At the transition-state theory on CCSD(T)//ωB97M-V level, the gas-phase reaction Zr(vinyl)4 → ZrH(vinyl)3 + C2H2 (remark: not checked against measurements; the saddle lies below the separated products) shows a log10 of the high-pressure-limit rate constant in s⁻¹ at 200 °C of -4.7, a log10 of the high-pressure-limit rate constant in s⁻¹ at 300 °C of -1.5 and a log10 of the high-pressure-limit rate constant in s⁻¹ at 400 °C of 0.7.

According to ωB97M-V//r2SCAN+rVV10, the reaction O-H* + RuCpEt(CO)2 → O-Ru(C5H5)(CO)2* + C2H6 (RuCpEt(CO)2 = dicarbonyl(cyclopentadienyl)(ethyl)ruthenium) on a-Ta2O5 slab with 4.7 surface OH per nm² (1.27 nm² cell) (remark: not checked against measurements; one patch of a glass that a learned potential made; the slab has a lower form) has a ΔE_rxn (separated reactants → adsorbed products) of -1.69 eV, a net reaction energy with reactants and products at infinite separation of -1.41 eV, a net reaction energy with reactants and products at infinite separation and the surface annealed of -1.53 eV and an energy of desorption of the volatile product of 0.28 eV.

According to r2SCAN+rVV10, a free-standing (111) film of 5 cation layers cut from monoclinic (P21/c) HfO2 (with 2 × (O replaced by 2 F) on each face per 49 Å² cell) (remark: not checked against measurements; the k-mesh can miss a band edge) has a χ (bulk CBM, two-surface average) of 3.99 eV.

According to HSE06 on r2SCAN geometries, a Ga atom (bonded to 4 O; 3.67 Å from the defect) at interstitial H (charge +1; as a hydroxyl; nearest metals Ga at 2.4 Å, Zn at 2.4 Å, In at 3.1 Å, Ga at 3.3 Å and Ga at 3.3 Å) in low-density amorphous InGaZnO4 (5.24 g/cm³) (remark: such values missed their lab check; a learned potential made the glass; the sign means little, as η is near 1) has a ⁷¹Ga C_Q of -12.6 MHz.

At the PBE0-D3(BJ)//ωB97X-D3(BJ) level, the gas-phase dissociation RhCp(CO)(NCMe) → Rh(CO)(NCMe) + Cp (NCMe: acetonitrile) (remark: not checked against measurements) shows a BDE at 0 K of 2.96 eV.

According to r2SCAN ΔSCF, an O atom (neighbours Ga at 1.83 Å (which has 4 O), Ga at 1.87 Å (5 O), Ga at 1.96 Å (5 O)) in a-In–Ga–Zn–O with cation ratio In:Ga:Zn = 1:3:2 (defect-free, quenched sample 1) (remark: not checked against measurements; a learned potential made the glass) has an O 1s core-level shift (CLS) from the mean O binding energy in the pristine film of -0.08 eV.

At the ωB97M-V//ωB97X-D3(BJ) level, gaseous SnHMe (name: hydrido(methyl)tin) shows a Sn 5p contribution to the orbital from which the electron is removed in vertical ionisation of 48 %, a Sn 5s contribution to the orbital from which the electron is removed in vertical ionisation of 21 %, a C 2p contribution to the orbital from which the electron is removed in vertical ionisation of 16 %, a H 1s contribution to the orbital from which the electron is removed in vertical ionisation of 11 % and an rms radius of the orbital vacated by ionization without geometry relaxation of 1.9 Å.

According to HSE06 on r2SCAN geometries, a Ga atom (neighbours O at 1.84, 1.84 and 1.94 Å; nearest metal Ga at 3.14 Å; 1.8 Å from the defect) with the most spin in its sphere at an O vacancy (charge +1; the missing O was bonded to 2 In and 1 Ga; nearest metals Ga at 1.8 Å, In at 2.5 Å, In at 2.5 Å, Zn at 2.9 Å and Ga at 3.0 Å) in amorphous In-Ga-Zn oxide (In:Ga:Zn = 2:3:1) (remark: a learned potential made the glass; it may ionize in a larger cell; this form is never the stable one in HSE06) has a l = 0 component of the spin population in the atom's PAW augmentation sphere of 0.137 electrons, a p contribution to the atom's net spin in its projector augmented-wave (PAW) sphere of 0.100 electrons and a d spin density integrated over the atom's PAW sphere of 0.008 electrons.